Calculated properties

Cr₂Se₂ClI (No. 25)
functional: r²SCAN
remark: doubtful
electron band mass: 0.58 m₀

Mg2SbAs3 (Cmc21), at 1 GPa
functional: PBEsol
electron band mass: 0.35 m₀

CdK₂Cl₂Br₂ (No. 139)
functional: PBEsol
electron band mass: 0.44 m₀

Al₄GaInSe₆ (No. 8), shear strain of +3.38% between the [010] and [001] directions
functional: BLYP+D3
electron band mass: 0.33 m₀

TaTl₂RbSe₄ (No. 121)
functional: HSE06
electron band mass: 1.01 m₀

Rb4Te3Se (Pm), +3% biaxial strain in the (001) plane, other dimensions held
functional: PBEsol
electron band mass: 0.61 m₀

GeH₃Cl (No. 36), at 3 GPa
functional: HSE06+D3
electron band mass: 0.49 m₀

Ag₃PTe₂S₂ (No. 7)
functional: r²SCAN
electron band mass: 0.26 m₀

Sn₂Zr₂S₅Se₃ (No. 156)
functional: r2SCAN+D3(BJ)
electron band mass: 0.56 m₀

LiAs₃O₈ (No. 12)
functional: r²SCAN
electron band mass: 0.53 m₀

Ag₃AsSe₃ (No. 161), -1.5% isotropic strain within the (0001) plane
functional: mBJ
electron band mass: 0.44 m₀

MnCsCl₃ (No. 221)
functional: r²SCAN
electron band mass: 0.91 m₀